formula; symmetry; system; method; remark; result
Te2O5; P21; Te vacancy; DD-RSH-CAM; further charges may be stable; "(2+/1+) double donor level above the valence band 2.44 eV; (2+/1+) double donor level below the conduction band 1.83 eV; (1+/0) donor level above the valence band 2.59 eV; (1+/0) donor level below the conduction band 1.68 eV; (0/1−) acceptor level above the valence band 2.66 eV; (0/1−) acceptor level below the conduction band 1.62 eV"
Hf2RuPdBi2; I-42d; Sn on Bi's site; HSE; -; "(0/1−) acceptor level above the valence band 0.00 eV; (0/1−) acceptor level below the conduction band 0.55 eV"
Y₃IrO₆(145̄0); R3̄; YO₂-terminated, with YIrO₂ beneath; r²SCAN; -; E_surf 1.75 J m-2
Y₄RhIr₂(011̄2); R3̄m; Rh-terminated, with 2 Y beneath and, on the other side, terminated by 2 Y, with 2 Ir beneath; r²SCAN; -; "average surface energy of the two slab faces 1.29 J m-2; directionally averaged mean tensile surface stress f 2.7 N/m"